DFT results

1. reduced-density amorphous InGaZnO$_4$ (ρ = 5.53 g cm⁻³), Ga atom (bonded to 4 O; 2.74 Å from the defect) at interstitial H (charge -1; as a hydroxyl; nearest metals Ga at 2.4 Å, In at 2.6 Å, In at 2.7 Å, Ga at 2.7 Å and Ga at 2.9 Å): DFT-r2SCAN (remark: such values missed their lab check; a learned potential made the glass; metals trap two of the electrons, and in HSE06 such forms are almost never as stable as charge +1; the sign means little, as η is near 1) ⁷¹Ga NMR quadrupolar coupling parameter C_Q 13.2 MHz, EFG tensor asymmetry 0.95